Calculations on Sr2AgGa(110) surface in P4/mmm (13.5 Å film) with DFT (PBEsol) yield a workfunction of 2.8 eV.